First-principles data

## amorphous InGaZnO₄ generated with a cooling rate of 270 K/ps, O atom (bonded to 2 In and 2 Zn at 1.90 to 2.28 Å) (the lower in coupling of 2 such), no defects, quench #6
LAK on r2SCAN geometries results
remark: such values missed their lab check; a learned potential made the glass
C_Q (e²qQ/h) of ¹⁷O: -3.66 MHz